a-InGaZnO4, O atom (neighbours Ga at 1.81 Å (which has 4 O), In at 2.17 Å (5 O), In at 2.21 Å (6 O); 3.6 Å from the defect) at an O vacancy holding one H (charge 0; as H on metal; the missing O was bonded to 2 In, 1 Ga and 1 Zn; nearest metals In at 1.9 Å, In at 2.1 Å, Zn at 2.2 Å, Ga at 3.3 Å and Ga at 3.4 Å)
functional: HSE06 on r²SCAN geometries
remark: not checked against measurements; a learned potential made the glass; it may ionize in a larger cell; this form is never the stable one in HSE06
isotropic ¹⁷O hyperfine coupling: -63.2 MHz
principal ¹⁷O hyperfine value (smallest in size): -51.8 MHz
principal ¹⁷O hyperfine value (middle in size): -51.9 MHz
principal ¹⁷O hyperfine value (largest in size): -85.8 MHz